Computed values

At the DD-RSH-CAM level, Mg6SO3Se2 (P1) (+1% biaxial strain in the (100) plane) shows a calculated E_g (direct) of 3.606 eV.
According to SevenNet-0 (machine-learned potential), CaLaPt4 (C2/m) (remark: doubtful: it relaxed to a cell whose proportions differ from the given one's by over 8%) has a V/N of 22.5 A^3/atom.
According to HSE06, CaLaSe2 (P4/mmm) has a calculated energy gap of 0.00 eV.
According to SG4, Sn2Ge7Si3 (P3m1) has a lowest zone-center optical phonon frequency (negative if imaginary) of 30.83 cm⁻¹.